Calculated properties

HSE06 run on AlN, complex of a titanium atom occupying an aluminum lattice site and a hafnium atom occupying an aluminum lattice site, charge -1, spin 3/2, about C1 symmetry, nucleus: Al with 4 N at 1.82 to 1.91 Å, 3.18 Å from the atom with the most spin (remark: the ground state is unsure; the isotropic part lacks core polarization) finished: ²⁷Al Fermi contact coupling A_iso = 12.2 MHz, b(²⁷Al) = (A∥ − A_iso)/2 = 0.72 MHz
PBEsol on HSE06 geometries run on theta-Al2O3 [C2/m], N on O's site next to a vacancy of Al, charge 0, spin 1, on the Al site with 4 O at a mean 1.77 Å and the O site with 3 Al at a mean 1.83 Å, about Cs symmetry, nucleus: Al with 6 O at 1.89 to 1.98 Å, part of the defect, 3.75 Å from the atom with the most spin (remark: the isotropic part lacks core polarization) finished: ²⁷Al Fermi contact coupling A_iso = -0.10 MHz, b(²⁷Al) = (A∥ − A_iso)/2 = 0.35 MHz